Within HSE06, interstitial O near the interface of Al2SiO5 on GaN(0001) (1.3 Å into the amorphous Al2SiO5 from interface 2, the N face, (000-1), of GaN against Al2SiO5, bonded to 2 Al + 1 Si at charge +2, bonded to 3 Al at charge -2) (remark: one site in one model; a metastable level; includes a wider rearrangement of the stack; its depth differs with its charge; this method missed its lab check; includes rebonding) is found to have a trap energy ET − Ev in GaN band-edge reference, vertical transition -1 → -2 of 2.95 eV, an E(q = -2, geometry of q = -1) − E(q = -2, relaxed geometry) of 2.27 eV and a ΔQ between the relaxed geometries of charge states -1 and -2 of 10.2 amu^½ Å.